Calculated properties

low-density a-InGaZnO4 (ρ = 5.53 g/cm³), O atom (bonded to 3 In; 2.94 Å from the defect) at an O vacancy holding two H (charge 0; as two H on metals; the missing O was bonded to 3 In and 1 Ga; nearest metals Ga at 1.9 Å, In at 2.3 Å, In at 2.4 Å, In at 2.8 Å and In at 3.6 Å) by r²SCAN (remark: such values missed their lab check; a learned potential made the glass; includes a lasting rearrangement of the glass) => nuclear quadrupole coupling constant C_Q of ¹⁷O 5.54 MHz, quadrupole asymmetry parameter η 0.68
Si(100)-(2×1), with one H on each dimer atom, SiH3(NSi2H6) adsorbed, 1.18 nm² cell, gas at 10 Pa by transition-state theory on HSE06-D3(BJ)//r2SCAN+rVV10 (remark: not checked against measurements) => log₁₀ of the equilibrium fractional surface coverage of the undissociated molecule at 250 °C, reactions excluded -7.5
clean monoclinic HfO2(-111) surface, C atom (in C4F5; bonded to 2 F and C) of reacted hexafluorobutadiene (split into C4F5 (on Hf and O) and F (on Hf)), adsorbed at a surface density of 0.76 × 10¹⁴ per cm² by r2SCAN ΔSCF on r2SCAN+rVV10 geometries (remark: its lab check passed, but had no case like this; other products may be lower; less sure, as electrons probably drifted into a level that the hole pulls down) => C 1s binding energy (referenced to the vacuum level of the adsorbate-free surface, calibrated to one measured line) 295.65 eV
amorphous SiO2 with 4.1 OH per nm², reaction C4H12NSi* + H2O → C4H13NOSi + H* at a full inhibitor layer of bis(dimethylamino)dimethylsilane (bound by SiMe2(NMe2)2 + H* → SiC4H12N* + C2H7N; 2.1 per nm²), 1.45 nm² cell, gas at 10 Pa by transition-state theory on HSE06-D3(BJ)//r2SCAN+rVV10 (remark: r2SCAN+rVV10 missed its lab check on layers' densities and losses; one patch of a glass that a learned potential made; the loss may only thin the layer; the slab has a lower form) => log10(r_net / s⁻¹) per site at 150 °C, competing reactions neglected -12.7, log10(r_net / s⁻¹) per site at 250 °C, competing reactions neglected -10.3, log10(r_net / s⁻¹) per site at 350 °C, competing reactions neglected -8.7, log10(r_net / s⁻¹) per site at 450 °C, competing reactions neglected -7.5
SiClF adsorbed on Si-terminated IrSi(011) (axes b < a < c) by r2SCAN+rVV10//rev-vdW-DF2 (remark: the same calculation in rev-vdW-DF2 missed its lab check) => ΔE_form (ref. HF(g), SiH4(g), HCl(g), H2(g)) -3.87 eV
gaseous SiF4(NHMe2)⁺, doublet, in loosely held pieces, cation of: (dimethylamine)tetrafluorosilicon by ωB97X-D3(BJ) => ZPE 2.832 eV
clean α-Al2O3(0001) slab, surface O atom (bonded to 2 Al, and to Ta of the adsorbate; 0.3 Å above the adsorbate-free surface's top heavy atom) beside reacted Ta(NMe2)5 (split into C8H24N4Ta (on Al and O) and C2H6N (on Al)), adsorbed at a surface density of 0.73 × 10¹⁴ per cm² by r2SCAN on r2SCAN+rVV10 geometries (remark: other products may be lower) => Bader atomic charge q(O) in the electronic ground state -1.52 e, Bader atomic charge q(O) in the core-hole final state, hole charge counted -0.91 e
conversion of adsorbed N2H4 and adsorbed oxygen into adsorbed NH2NH and adsorbed OH on Ru(0001) by harmonic transition-state theory on rev-vdW-DF2 (remark: this method missed its lab check on barriers) => log10 of the forward reaction rate per site in s⁻¹ at unit coverages and 200 °C 7.9, log10 of the forward reaction rate per site in s⁻¹ at unit coverages and 300 °C 8.7, log10 of the forward reaction rate per site in s⁻¹ at unit coverages and 400 °C 9.3, log10 of the reverse rate constant in s⁻¹ at 300 °C, per site at unit coverages 8.4
hydroxylated monoclinic ZrO2(-111), with 4.5 bridging OH per nm², reaction O-Zr(NEtMe)3* + H2O → O-Zr(NEtMe)2(OH)* + HNEtMe (co-reactant's ligand exchange; following O-H* + Zr(NEtMe)4 → O-Zr(NEtMe)3* + HNEtMe; the grafted Zr is bonded to two O of the surface), 1.33 nm² cell by rev-vdW-DF2//r2SCAN+rVV10 (remark: r2SCAN+rVV10 missed its lab check on barriers; the barrier may be largely the molecule's release from another site) => Ea (relative to the adsorbed state) 0.93 eV, apparent barrier referenced to separated reactants -0.12 eV, Ea,rev (from adsorbed products) 0.67 eV
pseudomorphic Fe/Zn(0001), 1 ML film by r2SCAN+rVV10 => electronic work function (EWF) 4.78 eV, d_min(first layer–Zn_sub) 2.65 angstrom, Bader partial charge per atom in the first layer 0.04 e, abs(μ_spin) per atom (Hirshfeld, top layer) 2.95 Bohr magnetons, Ed − EF of the surface layer -1.33 eV
bare (110) face of molybdenum, reaction Mo(CO)6 → Mo(CO)5* + CO* at a full inhibitor layer of 1-octanethiol (bound by OctSH → C8H17S* + ½ H2; 5.9 per nm²), less one molecule per cell,, 1.54 nm² supercell by r2SCAN+rVV10 (remark: not checked against measurements; the reference layer relaxed to a lower form; the top may be a constrained point on the way into the layer) => transition-state energy referenced to the reactants at infinite separation 3.52 eV, transition-state energy difference between the inhibited and uninhibited surfaces (inhibited − uninhibited, each at its best site) 8.83 eV
gaseous P(OMe)3, name: trimethoxyphosphine by binary-encounter-Bethe (BEB) theory on Hartree-Fock orbitals with an ωB97M-V threshold (remark: not checked against measurements) => total electron-impact ionization cross section Q_ion(10 eV) 0.122 Å², total electron-impact ionization cross section Q_ion(12 eV) 0.436 Å², total electron-impact ionization cross section Q_ion(15 eV) 1.41 Å², total electron-impact ionization cross section Q_ion(20 eV) 4.11 Å², total electron-impact ionization cross section Q_ion(30 eV) 9.04 Å², total electron-impact ionization cross section Q_ion(50 eV) 13.7 Å²